| compound | symmetry | theory | result | observed |
|---|---|---|---|---|
| Rb2Th(AsO4)2 | P2_1/c, #14 | DFT (r2SCAN) | me* (DOS) 0.54 m_e; conduction-band effective DOS at 300 K 1e+19 cm⁻³; energy separation between the two lowest conduction bands 0.59 eV; hole mass 23 m_e; valence-band density-of-states effective mass 18 m_e; effective valence band density of states (300 K) 1.9e+21 cm⁻³ | - |
| FeSb3(PO4)6 | R3, #146 | r2SCAN+U | me* (DOS) 8.5 m_e; conduction-band effective DOS at 300 K 6.2e+20 cm⁻³; energy of the next same-spin conduction band above the lowest conduction band 0.00 eV; energy separation to the opposite-spin conduction band minimum 0.11 eV; hole mass 11 m_e; valence-band density-of-states effective mass 10 m_e | - |
| C30H22N2S6 | P-1 | r2SCAN+rVV10 | me* (DOS) 2.1 m_e; conduction-band effective DOS at 300 K 7.7e+19 cm⁻³; energy separation between the two lowest conduction bands 1.41 eV; hole mass 3.6 m_e; valence-band density-of-states effective mass 3.4 m_e; effective valence band density of states (300 K) 1.6e+20 cm⁻³ | - |
| K3ScSb2Se6 | C2/m, #12 | r2SCAN+rVV10 | me* (DOS) 0.99 m_e; conduction-band effective DOS at 300 K 2.5e+19 cm⁻³; energy separation between the two lowest conduction bands 0.67 eV; hole mass 0.58 m_e; valence-band density-of-states effective mass 4.3 m_e; effective valence band density of states (300 K) 2.3e+20 cm⁻³ | - |
| CsCuNpS3 | Cmcm, #63 | r2SCAN+rVV10 | me* (DOS) 2.8 m_e; conduction-band effective DOS at 300 K 1.2e+20 cm⁻³; energy of the next same-spin conduction band above the lowest conduction band 0.00 eV; energy separation to the opposite-spin conduction band minimum 0.65 eV; hole mass 2.7 m_e; valence-band density-of-states effective mass 3.8 m_e | - |
| Tl3SnV2F9 | P-3m1, #164 | r2SCAN+U | me* (DOS) 2.3 m_e; conduction-band effective DOS at 300 K 8.7e+19 cm⁻³; energy of the next same-spin conduction band above the lowest conduction band 0.05 eV; valence-band density-of-states effective mass 44 m_e; effective valence band density of states (300 K) 7.4e+21 cm⁻³; splitting between the top valence band and the next same-spin band 0.00 eV | - |
| CeYH2Cl4 | P-6m2, #187 | r2SCAN+rVV10 | me* (DOS) 26 m_e; conduction-band effective DOS at 300 K 3.4e+21 cm⁻³; energy of the next same-spin conduction band above the lowest conduction band 0.00 eV; valence-band density-of-states effective mass 22 m_e; effective valence band density of states (300 K) 2.5e+21 cm⁻³; splitting between the top valence band and the next same-spin band 0.00 eV | - |
| Te | P63mc | r2SCAN+rVV10 | me* (DOS) 0.16 m_e; conduction-band effective DOS at 300 K 1.6e+18 cm⁻³; energy separation between the two lowest conduction bands 0.33 eV; hole mass 0.32 m_e; valence-band density-of-states effective mass 0.41 m_e; effective valence band density of states (300 K) 6.5e+18 cm⁻³ | Te (P3121): hole mass = 0.19 m_e |
| CsGdCdTe3 | Cmcm | r2SCAN+rVV10 | me* (DOS) 26 m_e; conduction-band effective DOS at 300 K 3.3e+21 cm⁻³; energy of the next same-spin conduction band above the lowest conduction band 0.00 eV; hole mass 0.56 m_e; valence-band density-of-states effective mass 0.82 m_e; effective valence band density of states (300 K) 1.9e+19 cm⁻³ | - |
| LaZnInSe3 | P21/m | r2SCAN+rVV10 | me* (DOS) 0.59 m_e; conduction-band effective DOS at 300 K 1.1e+19 cm⁻³; energy separation between the two lowest conduction bands 0.11 eV; hole mass 0.97 m_e; valence-band density-of-states effective mass 1.8 m_e; effective valence band density of states (300 K) 5.9e+19 cm⁻³ | - |
| SrSF | Cmce, #64 | DFT (r2SCAN) | me* (DOS) 9.3 m_e; conduction-band effective DOS at 300 K 7.1e+20 cm⁻³; energy separation between the two lowest conduction bands 0.00 eV; hole mass 0.80 m_e; valence-band density-of-states effective mass 1.9 m_e; effective valence band density of states (300 K) 6.6e+19 cm⁻³ | - |
| MgBeSi2As4 | I-4, #82 | DFT (r2SCAN) | me* (DOS) 0.43 m_e; conduction-band effective DOS at 300 K 7.1e+18 cm⁻³; energy separation between the two lowest conduction bands 0.50 eV; hole mass 0.53 m_e; valence-band density-of-states effective mass 1.7 m_e; effective valence band density of states (300 K) 5.7e+19 cm⁻³ | - |
| OsOCl3 | P4_2/mnm, #136 | r2SCAN+rVV10 | me* (DOS) 9.1 m_e; conduction-band effective DOS at 300 K 6.9e+20 cm⁻³; energy of the next same-spin conduction band above the lowest conduction band 0.00 eV; hole mass 1.2 m_e; valence-band density-of-states effective mass 6.1 m_e; effective valence band density of states (300 K) 3.8e+20 cm⁻³ | - |
| C15H10O2 | P-1 | r2SCAN+rVV10 | me* (DOS) 8.4 m_e; conduction-band effective DOS at 300 K 6.2e+20 cm⁻³; energy separation between the two lowest conduction bands 0.15 eV; hole mass 2.0 m_e; valence-band density-of-states effective mass 4.3 m_e; effective valence band density of states (300 K) 2.2e+20 cm⁻³ | - |
| V4OF11 | C2, #5 | r2SCAN+U | me* (DOS) 6.0 m_e; conduction-band effective DOS at 300 K 3.7e+20 cm⁻³; energy of the next same-spin conduction band above the lowest conduction band 0.34 eV; energy separation to the opposite-spin conduction band minimum 1.23 eV; hole mass 10 m_e; valence-band density-of-states effective mass 6.1 m_e | - |
| Ba3Gd2IrO9 | P-3m1 | DFT (r2SCAN) | me* (DOS) 1.8 m_e; conduction-band effective DOS at 300 K 5.9e+19 cm⁻³; energy of the next same-spin conduction band above the lowest conduction band 0.13 eV; energy separation to the opposite-spin conduction band minimum 3.55 eV; hole mass 1.7 m_e; valence-band density-of-states effective mass 1.8 m_e | - |
| YMo16O44 | P1, #1 | r2SCAN+U | me* (DOS) 2.7 m_e; conduction-band effective DOS at 300 K 1.1e+20 cm⁻³; energy of the next same-spin conduction band above the lowest conduction band 0.04 eV; energy separation to the opposite-spin conduction band minimum 0.07 eV; hole mass 5.7 m_e; valence-band density-of-states effective mass 3.5 m_e | - |
| SrLa2HfO6 | R3, #146 | DFT (r2SCAN) | me* (DOS) 0.68 m_e; conduction-band effective DOS at 300 K 1.4e+19 cm⁻³; energy separation between the two lowest conduction bands 0.50 eV; hole mass 3.1 m_e; valence-band density-of-states effective mass 9.0 m_e; effective valence band density of states (300 K) 6.8e+20 cm⁻³ | - |
| LiLa2AsO6 | C2/m, #12 | DFT (r2SCAN) | me* (DOS) 0.79 m_e; conduction-band effective DOS at 300 K 1.8e+19 cm⁻³; energy separation between the two lowest conduction bands 0.29 eV; hole mass 1.9 m_e; valence-band density-of-states effective mass 3.9 m_e; effective valence band density of states (300 K) 1.9e+20 cm⁻³ | - |
| Ca2AgSbO6 | P2_1/m, #11 | DFT (r2SCAN) | me* (DOS) 1.9 m_e; conduction-band effective DOS at 300 K 6.8e+19 cm⁻³; energy separation between the two lowest conduction bands 1.45 eV; hole mass 4.1 m_e; valence-band density-of-states effective mass 14 m_e; effective valence band density of states (300 K) 1.3e+21 cm⁻³ | - |
| AgAuS3 | P21/c | DFT (r2SCAN) | me* (DOS) 0.81 m_e; conduction-band effective DOS at 300 K 1.8e+19 cm⁻³; energy separation between the two lowest conduction bands 0.56 eV; hole mass 2.0 m_e; valence-band density-of-states effective mass 3.3 m_e; effective valence band density of states (300 K) 1.5e+20 cm⁻³ | - |
| MnRh2S4 | Fd-3m | DFT (r2SCAN) | me* (DOS) 1.0 m_e; conduction-band effective DOS at 300 K 2.6e+19 cm⁻³; energy of the next same-spin conduction band above the lowest conduction band 0.10 eV; hole mass 1.7 m_e; valence-band density-of-states effective mass 6.0 m_e; effective valence band density of states (300 K) 3.7e+20 cm⁻³ | - |
| CsHoCdTe3 | Cmcm, #63 | r2SCAN+rVV10 | me* (DOS) 0.83 m_e; conduction-band effective DOS at 300 K 1.9e+19 cm⁻³; energy separation between the two lowest conduction bands 0.18 eV; hole mass 0.49 m_e; valence-band density-of-states effective mass 0.73 m_e; effective valence band density of states (300 K) 1.6e+19 cm⁻³ | - |
| PbFeO4 | P2/c, #13 | r2SCAN+U | me* (DOS) 1.9 m_e; conduction-band effective DOS at 300 K 6.5e+19 cm⁻³; energy of the next same-spin conduction band above the lowest conduction band 0.46 eV; hole mass 4.3 m_e; valence-band density-of-states effective mass 7.0 m_e; effective valence band density of states (300 K) 4.6e+20 cm⁻³ | - |